When the reaction SiH4* → SiH3* + H* on Si-terminated tetragonal MoSi2(112) precovered with 16.9 F per nm² (1.24 nm² cell) is calculated with harmonic transition-state theory on rev-vdW-DF2 (remark: this method missed its lab check on clean surfaces' barriers; the layer has a lower arrangement that the search missed; the surface itself rearranges; the layer rearranges into a higher form than its reference, and a lower one may exist; may include a further rebuilding of the surface), the log10(sr) at 300 °C, with sr the reactive sticking coefficient without blocking by the layer is -15.8.
When the O atom (of those within 4 Å) whose 1s level changes most at an O vacancy (charge 0) in amorphous indium zinc oxide with an atomic In:Zn ratio of 1:1 is calculated with LAK ΔSCF on r2SCAN geometries (remark: not checked against measurements; a learned potential made the glass; some sites may ionize in a larger cell; some sites aren't minima in HSE06; some sites include a lasting rearrangement of the glass), the O 1s core-level shift (CLS) averaged over 25 sites and referenced to the mean O binding energy in the defect-free film is -0.05 eV, the lowest O 1s core-level shift among 25 sites, relative to the mean O 1s binding energy of the defect-free film is -0.52 eV, the O 1s chemical shift with respect to the average O 1s binding energy in the defect-free film, highest of 25 sites is 0.67 eV, the 1σ scatter in ΔEB(O 1s) over 25 sites is 0.29 eV, the O 1s core-level shift (CLS) from the mean O 1s binding energy of the defect-free film, averaged over the 10 sites with 2 In and 2 Zn nearest neighbours is -0.04 eV and the O 1s core-level shift (CLS) from the mean O 1s binding energy of the defect-free film, averaged over the 3 sites with 3 In and 1 Zn nearest neighbours is 0.04 eV.
We ran r2SCAN meta-GGA on Ge on Al's site next to interstitial N in wurtzite AlN [P63mc] (charge +1, Cs symmetry, local vibrational mode: the only one, mainly a stretch of N-N) and found that its harmonic frequency ω is 1279 cm⁻¹, its harmonic frequency ω with nitrogen-15 substituted for the defect's nitrogen-14 atom is 1258 cm⁻¹ and its vibrational frequency in the harmonic approximation with an N at 1.35 Å from the defect's N labeled as ¹⁵N rather than ¹⁴N is 1257 cm⁻¹.
When F diffusion along the coincidence interface of W(001) with TiN(001) (matched at 8:9 surface cells, rotated by 45°, TiN strained by -0.2% and -0.2%) is calculated with r2SCAN meta-GGA (remark: this method missed its lab check; an idealized interface), the ΔE_sub of F relative to the most stable F state there is 0.04 eV, the energy of the F_W–V_W pair relative to the most stable F state there is 0.61 eV and the E(F_i) − E(most stable F state there) is 0.00 eV.
When Sn on Zn's site next to interstitial H in wurtzite ZnO [P63mc] (net spin 1 μB at charge +2 and 0 μB at charge +1) is calculated with r2SCAN meta-GGA (remark: one charge is never the lowest (negative U); the pair isn't bound at some charges; such energies were too low in their lab check), the vertical luminescence energy for conduction-band electron capture, initial defect charge +2 is 0.48 eV and the vertical absorption energy for exciting a valence band electron to the defect at charge +2 is 0.78 eV.
When interstitial chlorine in amorphous Ga2O3 (Fermi level at the conduction band minimum, against ½Cl2) is calculated with HSE06 (relaxed in HSE06) (remark: a learned potential made the glass; not checked against measurements), the formation energy standard deviation among defect sites, charge -1 is 0.36 eV.
We ran LAK with a full core hole on r2SCAN geometries on an O atom (neighbours Ga at 1.84 Å (which has 4 O), Ga at 1.88 Å (4 O), Ga at 2.00 Å (6 O)) in amorphous indium gallium oxide with an atomic In:Ga ratio of 1:2 (defect-free, quenched sample 8, 1 eV broadening, energy scale calibrated to ZnO's measured peak) (remark: such values missed their lab check; a learned potential made the glass) and found that its E_onset (O K-edge, σ = 0.25 Mb) is 532.90 eV, its centroid energy of the O K-edge absorption spectrum between 528 and 548 eV is 538.67 eV, its O K-edge XAS peak position (1st of 3 peaks) is 535.3 eV, its E_peak (O K-edge XAS, 2nd of 3 peaks) is 538.2 eV and its energy of the 3rd of 3 peaks in the O K-edge XAS spectrum is 539.9 eV.
We ran RPBE on MeOH adsorbed on bare Ru(10-10) (coverage 1.09 per nm², intact) and found that its min. d(O–Ru), adsorbate O to surface Ru is 2.33 Å.
We ran HSE06 on r2SCAN geometries on an O atom (bonded to 2 In, 1 Ga and 1 Zn at 1.97 to 2.12 Å) in amorphous InGaZnO4 quenched at 3 K/ps (defect-free, quenched sample 6) (remark: such values missed their lab check; a learned potential made the glass) and found that its C_Q (e²qQ/h) of ¹⁷O is -1.97 MHz.
We ran DFT (PBEsol) on gallium antimonide (GaSb) [#216] (in hydrostatic tension) and found that its stress under hydrostatic tension at 12% mean linear strain is 7.70 GPa, its stress under hydrostatic tension at 14% mean linear strain is 7.81 GPa, its stress under hydrostatic tension at 16% mean linear strain is 7.77 GPa and its stress under hydrostatic tension at 18% mean linear strain is 7.63 GPa.
When the reaction Si-O + HBr → Si-Br + H-O of one molecule with one Si-O bond in non-crystalline SiO2 of normal mass density from a bond-switching simulation (at the bond with the lowest transition state found) is calculated with PBE0-D3(BJ) on r2SCAN+rVV10 geometries (remark: barely checked against measurements; the glass is a bond-switching model; probably about 0.2 eV too low, to judge by coupled cluster on molecules; the attacked bond doesn't fully break), the energy barrier relative to the most stable pre-reaction complex at the bond is 0.45 eV.
We ran ωB97X-D3(BJ) on the transition state of the gas-phase protolysis MoCp2Cl2 + HI → MoCpCl2I + CpH (singlet path, step 1 of 2) and found that its scissile Mo–C bond distance is 2.20 Å, its Mayer bond index of the Mo-C bond that the reaction cleaves is 2.73, its scissile H–I bond distance is 2.36 Å, its Mayer bond index of the H-I bond that the reaction cleaves is 0.36, its distance between the Mo and I atoms that become bonded in the reaction is 4.16 Å and its bond order (Mayer) of the Mo–I bond formed on going from reactants to products is 0.06.
When a surface O atom (bonded to 3 W, and to Si of the adsorbate; 0.2 Å above the adsorbate-free surface's top heavy atom) beside reacted SiMe3Cl (split into C3H9Si (on O) and Cl (on W)) on W(110) slab with a p(2×1) array of O adatoms in threefold-coordinated hollows (½ monolayer) (coverage 0.88 per nm²) is calculated with r2SCAN ΔSCF on r2SCAN+rVV10 geometries (remark: its lab check passed, but had no case like this; other products may be lower), the BE(O 1s) relative to the Fermi edge with single-line experimental calibration is 531.67 eV.
We ran optB88-vdW//rev-vdW-DF2 on the CH3 adsorbate on the NiAl(110) slab with mixed Al–Ni termination and a pre-existing adlayer of 5.3 Al(CH3) units per nm² (0.94 nm² cell) (remark: the same calculation in rev-vdW-DF2 missed its lab check on clean surfaces) and found that its energy of adsorption (negative = exothermic) is -1.62 eV and its change in E_ads with respect to the pristine surface (positive = less strongly bound) is -0.03 eV.
When one chlorine atom introduced into the amorphous Ru70Ta30 structure (in one cell, at the highest saddle of the easiest endless path, with nearby atoms Ru 2.29, Ru 2.37, Ta 2.38, Ta 2.42, Ru 2.48, Ru 2.68, Ta 3.01 Å away, without zero-point energy) is calculated with RPBE on rescaled r2SCAN geometries (remark: not checked against measurements; for H in metallic glasses such barriers are mostly above the measured ones; a learned potential made the glass), the Ea for permeation from Cl2(g) per atom is 3.01 eV and the activation barrier for diffusion is 2.07 eV.
When Ni(Zr) in m-zirconia (charge -1, spin 1/2, about C1 symmetry, nucleus: Ni with 6 O at 1.86 to 2.19 Å, part of the defect and with the most spin) is calculated with PBEsol on HSE06 geometries (remark: transition-metal guests' couplings missed their lab check; much of the isotropic part may be the PAW potential's error; the orbital term is left out, and may be large), the ⁶¹Ni isotropic hyperfine coupling constant a_iso is 28.7 MHz.
When the Br2-induced oxidation in water of the Al–As linkage in an AlCl2(H2O)–AsH2 cluster representing AlAs (3 further explicit waters, etchant at 1 mol/L, multistep oxidation) is calculated with LC-ωPBE-D3(BJ)/SMD//B3LYP-D4 (remark: this method missed its lab check; rough, as its top isn't a saddle; the metal has fewer neighbors than in many solids, so may react far more easily than its film; the metal may hold too few waters; ωB97M-V's barriers on metals are below measured ones), the Gibbs free energy barrier at 25 °C (largest rise from the reactants or any preceding minimum) is 11.1 kJ mol⁻¹ and the log10 of the pseudo-first-order Eyring rate constant per bond in s⁻¹ at 25 °C and 1 mol/L etchant is 10.8.
When F on O's site next to N on O's site in HfO2 [Pca21] (charge -1, spin 1/2, on the O site with 3 Hf at a mean 2.10 Å and the O site with 4 Hf at a mean 2.18 Å, about C1 symmetry, nucleus: Hf with 6 O at 2.07 to 2.42 Å and 1 F at 2.15 Å, with the most spin) is calculated with r2SCAN on HSE06 geometries (remark: hardly checked against measurements for such a metal; this charge is never the stable one; the electron may be partly the host's own; the orbital term is left out, and may be large; the isotropic part lacks core polarization), the isotropic component of the ¹⁷⁷Hf hyperfine tensor is -12.9 MHz and the dipolar ¹⁷⁷Hf hyperfine coupling constant T (A∥ = a_iso + 2T) is 5.11 MHz.
When a Cl atom (bonded to Ge, and to Cu of the surface; one of 2 alike) of intact adsorbed GeCl2 on adsorbate-free Cu(111) (coverage 1.14 per nm²) is calculated with PBEsol ΔSCF on r2SCAN+rVV10 geometries (remark: not checked against measurements; at best metastable, as a reacted form is lower), the Cl 2p3/2 binding energy shift relative to Cl bonded to Ge in gas-phase GeCl2 (work function of the adsorbate-free surface added) is -2.33 eV.
When an O atom (bonded to 2 Ga and 1 Zn; 2.39 Å from the defect) at interstitial H (charge +1; as a hydroxyl; nearest metals In at 2.7 Å, In at 2.8 Å, Zn at 2.8 Å, Zn at 2.8 Å and Ga at 3.1 Å) in amorphous phase of In-Ga-Zn-O with 2:1:3 cation stoichiometry is calculated with r2SCAN meta-GGA (remark: not checked against measurements; a learned potential made the glass; includes a lasting rearrangement of the glass; without the cell's charged background, about 0.2 eV higher per unit of positive charge; with the core hole its sign may differ), the initial-state O 1s core-level binding energy shift relative to the O average in the defect-free film is 0.64 eV and the initial-state oxygen 1s core-electron binding energy minus that of the same atom without the defect is 0.39 eV.
When Ir(N) in molybdenum mononitride (MoN) [#62] (rich limits set by the pure elements or spontaneous vacancies, ignoring other compounds) is calculated with RPBE on r2SCAN geometries (remark: not checked against measurements; the perfect host can distort, which makes this less sure), the solution energy of Ir under Mo-rich conditions, relative to bulk Ir is 5.23 eV and the solution energy of Ir under N-rich conditions, relative to bulk Ir is 5.67 eV.
We ran HSE06 hybrid DFT on interstitial N near the interface of amorphous Al2O3 on amorphous InGaZnO4 (1.1 Å into the amorphous InGaZnO4 from interface 1, bonded to 1 Ga + 2 O at charge +3, bonded to 1 Al + 1 Ga + 1 O + 1 Zn at charge -1) (remark: one site in one model; one charge is only metastable; the glass itself may hold the carrier; this method missed its lab check; includes rebonding) and found that its Franck–Condon (vertical) transition level from charge -1 to 0, above Ev of a-InGaZnO4 is 0.44 eV, its relaxation energy after the vertical transition from charge -1 to 0 is 2.18 eV and its ΔQ (0/-1) is 15.4 amu^½ Å.
We ran rev-vdW-DF2 on the band of the antisymmetric Mo-O stretch of O bonded to Ga and Mo (one mode per cell) at the reacting site after the step MoO2Cl2 → MoO2Cl* + Cl* on GaAs(110) (bare) (1.4 nm² cell) (remark: not checked against measurements; the product may have lower forms) and found that its out-of-plane IR intensity per cell is 0.0 km/mol.
When interstitial Pd in cubic BAs [F-43m] (in the lowest form on its migration path) is calculated with r2SCAN meta-GGA (remark: not checked against measurements), the lowest eigenvalue of the elastic dipole tensor in charge state 0 (positive for lattice expansion) is 13.7 eV, the intermediate principal elastic dipole component, charge 0 (sign convention: positive = expansive) is 18.8 eV and the highest principal component of the elastic dipole tensor, P_max (charge state 0, positive for expansion of the host) is 18.8 eV.
When (Zn, Zr) co-doped layered hexagonal GaN with 8.33% Zn and 8.33% Zr on the cation sites, layers held flat (clamped to the wurtzite phase's (0001) plane at +2% biaxial strain, one quasi-random Ga40Zn4Zr4N48 cell) is calculated with DFT-LDA (remark: not checked against measurements), the a lattice parameter is 3.261 Å and the lattice constant c is 4.812 Å.
We ran r2SCAN meta-GGA on an O atom (bonded to 2 In, 1 Ga and 1 Zn at 1.87 to 2.45 Å) in amorphous In-Ga-Zn oxide (In:Ga:Zn = 3:1:1) (defect-free, quenched sample 8) (remark: such values missed their lab check; a learned potential made the glass) and found that its C_Q (e²qQ/h) of ¹⁷O is -4.14 MHz and its quadrupolar asymmetry is 0.37.
We ran transition-state theory on HSE06-D3(BJ)//r2SCAN+rVV10 on the reaction H(g) + F* → HF(g) (abstraction by a radical) at a surface Si atom on Si(111)-F surface (1.15 nm² cell) (remark: r2SCAN+rVV10 missed its lab check on barriers) and found that its common logarithm of the barrier-crossing frequency per free site, in s⁻¹, from the gas at 1 Torr and 400 °C is -0.2, its common logarithm of the barrier-crossing frequency per free site, in s⁻¹, from the gas at 1 Torr and 600 °C is 1.6, its common logarithm of the barrier-crossing frequency per free site, in s⁻¹, from the gas at 1 Torr and 800 °C is 2.7 and its common logarithm of the barrier-crossing frequency per free site, in s⁻¹, from the gas at 1 Torr and 1000 °C is 3.4.
When Mg_4 cluster adsorbed on Al(111) (lowest flat-lying form) is calculated with r2SCAN+rVV10, the minimum Mg-Mg interatomic distance in the cluster is 3.03 Å, the shortest adsorbate–Al(surface) distance is 2.79 Å, the cluster net spin magnetic moment from Hirshfeld analysis is 0.0 μB and the cluster–support adhesion energy, E_adh (gas-phase cluster fixed in the adsorbed geometry as reference, positive for binding) is 5.30 eV.
When the P(Si)–P(Si) pair in disilicon dinitride oxide (Si2N2O) [#36] (charge +1, spin 1/2, about C1 symmetry, nucleus: N with 1 P at 1.66 Å and 2 Si at 1.74 to 1.75 Å, 1.66 Å from the atom with the most spin) is calculated with r2SCAN on HSE06 geometries (remark: this charge is never the stable one; in a test radical the isotropic part was over 25% off the all-electron value), the a_iso(¹⁴N) is 35.1 MHz and the nitrogen-14 anisotropic hyperfine parameter (A∥ − a)/2 is 6.00 MHz.
When an ordered monolayer of the phosphonic acid C8H19O3P (R-PO(OH)2 → RPO3H* + ½ H2, R = octyl) on bare Pt(111) (3.75 molecules per nm², 1 per cell) is calculated with r2SCAN+rVV10 on rev-vdW-DF2 geometries (remark: not checked against measurements), the monolayer formation energy per molecule from the uncoated substrate and the vapor (negative values favorable) is -1.67 eV and the bare-substrate work function is 5.84 eV.
We ran HSE06 hybrid DFT on the Mg(Al)–Mg(Al) pair in θ-alumina (charge 0, spin 1, on the Al site with 6 O at a mean 1.93 Å and the Al site with 6 O at a mean 1.93 Å, about Ci symmetry, nucleus: Mg with 6 O at 1.96 to 2.13 Å, part of the defect, 2.13 Å from the atom with the most spin, mean of 2 alike) (remark: the sign means little, as η is near 1) and found that its ²⁵Mg NQCC is 8.70 MHz and its η_EFG is 0.93.
We ran r2SCAN meta-GGA on W-substituted rutile GeO2 (P42/mnm) ([W] = 1.5×10²¹ cm⁻³, 4.17% of Ge sites) (periodic array of neutral dopants, at the undoped r2SCAN lattice, site symmetry mmm, no spin-orbit coupling) (remark: not checked against measurements; another form is close in energy, and other methods may prefer it; dopant states pin the Fermi level, so the carrier count is an estimate) and found that its dopant scattering strength for electrons 1.54 eV from the band edge at scattering vector 0.73 Å⁻¹, as rms matrix element times cell volume is 40 eV Å³.